{"formula": "c-BN", "case": "C–Mg complex (CB–MgB), charge -1, spin 1/2, about C1 symmetry, nucleus: B with 4 N at 1.54 to 1.59 Å, 2.55 Å from the atom with the most spin", "xc": "DD-PBE0 on HSE06 geometries", "remark": "this charge is never the stable one", "¹¹B Fermi contact term A_iso [MHz]": 11.1, "axial part b of the boron-11 hyperfine tensor (where A∥ = a + 2b) [MHz]": 1.82, "boron-11 quadrupole coupling constant (QCC) [MHz]": 0.30, "Voronoi atomic spin population ρ [electrons]": 0.017}